First-principles data

Compound, Space group, Functional, Bulk modulus [GPa]
Al6As3PSb2, P3m1, MACE-MPA-0 (machine-learned potential), 69